At the rev-vdW-DF2 level, the band of the O-H stretch of OH bonded to Ga (one mode per cell) at the reacting site after the step O-SiH2(NHtBu)* + H2O → O-SiH2(OH)* + tBuNH2 (earlier: SiH2(NHtBu)2 binds at O-H and loses NHtBu as tBuNH2) on amorphous InGaZnO₄ surface model (OH coverage = 6.9 nm⁻²) (1.2 nm² cell) (remark: one small patch, and a learned potential made the glass; the product may have lower forms) shows a mean length of the stretching bonds of 0.974 Å.
According to rev-vdW-DF2, the band of the Si-O stretch of OH bonded to Ga and Si (one mode per cell) at the reacting site after the step O-SiMe3* + GaMe3 → O-GaMe2* + SiMe4 (earlier: SiMe3(NMe2) binds at O-H and loses NMe2 as HNMe2) on Q³ α-cristobalite SiO₂(101) surface (4.9 SiOH nm⁻²) (1.6 nm² cell) (remark: the product may have lower forms) has a mean length of the stretching bonds of 1.674 Å.
According to r2SCAN+rVV10, the band of the N-H stretch of hydrogen-bonded NH2 bonded to Hf and Si (the higher in wavenumber of 2 such; one mode per cell) at the reacting site after the step N-HfCl(NH2)2* + NH3 → N-Hf(NH2)3* + HCl (earlier: HfCl4 binds at N-H and loses Cl as HCl, then NH3 replaces the grafted group's Cl with NH2, releasing HCl (twice)) on β-Si₃N₄(0001) with 6.0 NH₂/nm² and 6.0 NH/nm² (1.5 nm² cell) (remark: the product may have lower forms) has a mean length of the stretching bonds of 1.021 Å, a Cartesian force constant between the bond's two atoms (along the bond) of 37.7 eV/Å² and a hydrogen-bond length from H to N of 2.07 Å.
At the r2SCAN+rVV10 level, the band of the N-H stretch of NH bonded to two Mo and N (one mode per cell) at the reacting site after the step N2H4 → NHNH2* + H* (N2H4 dissociates at a bond to H) on θ_O = 0.5 ML on Mo(110), threefold hollow sites, (2×1) (1.1 nm² cell) (remark: the product may have lower forms) shows a mean length of the stretching bonds of 1.021 Å and a Cartesian force constant between the bond's two atoms (along the bond) of 38.6 eV/Å².
At the r2SCAN+rVV10 level, the band of the Hf-Cl stretch of Cl bonded to Hf (one mode per cell) at the reacting site before the step O-H* + (O)2HfCl2* → (O)3HfCl* + HCl (earlier: HfCl4 binds at O-H and loses Cl as HCl, then the grafted group loses Cl as HCl to another O-H) on hydroxylated α-Al₂O₃(0001) surface with 15.3 bridging OH groups per nm² (1.4 nm² cell) shows a mean length of the stretching bonds of 2.408 Å and a Cartesian force constant between the bond's two atoms (along the bond) of 10.0 eV/Å².
According to rev-vdW-DF2, the band of the symmetric Ge-H stretch of GeH3 bonded to Ge (one mode per cell) at the reacting site after the step GeH4(g) → GeH3* + H* (at two bonded surface atoms (bare Ge and bare Ge)) on otherwise H-covered Si(110) (1.3 nm² cell) (remark: the product may have lower forms) has a mean length of the stretching bonds of 1.544 Å.